Simulation summary

At the DFT-r2SCAN level, an O atom (bonded to 3 Ga at 1.84 to 1.88 Å) (the lower in coupling of 2 such) in amorphous In-Ga oxide (In:Ga = 1:5) (defect-free, quenched sample 6) (remark: such values missed their lab check; a learned potential made the glass) shows a ¹⁷O quadrupolar coupling constant C_Q of 5.43 MHz and an EFG asymmetry parameter η of 0.59. At the LAK on r²SCAN geometries level, an O atom (bonded to 2 Ga and 1 Zn; 2.84 Å from the defect) at interstitial H (charge -1; as a hydroxyl; nearest metals Zn at 2.5 Å, Zn at 2.6 Å, Ga at 2.7 Å, Zn at 2.7 Å and Ga at 2.7 Å) in a-GaZnO (Ga:Zn = 1:2) (remark: such values missed their lab check; a learned potential made the glass; metals trap two of the electrons, and in HSE06 such forms are almost never as stable as charge +1; includes a lasting rearrangement of the glass) shows a ¹⁷O quadrupolar coupling constant C_Q of 5.26 MHz.